{"compound": "amorphous SiO2 surface with an OH density of 4.1 nm⁻²", "system": "reaction O-H* + Ru(C6H6)(chd) → O-Ru(C6H6)(chd·H)* (Ru(C6H6)(chd) = (benzene)(1,3-cyclohexadiene)ruthenium) at a full inhibitor layer of (dimethylamino)trimethylsilane (bound by SiMe3(NMe2) + H* → SiC3H9* + C2H7N; 2.8 per nm²), less one molecule per cell,, cell footprint 1.45 nm²", "method": "r2SCAN+rVV10", "remark": "an unconfirmed saddle; one patch of a glass that a learned potential made; the slab has a lower form", "Bader charge on the reacting O atom in the transition state [e]": -1.57, "Bader charge on the reacting H atom in the transition state [e]": 0.02, "Bader charge on the reacting Ru atom in the transition state [e]": 0.85, "Bader charge on the reacting C atom in the transition state [e]": 0.01}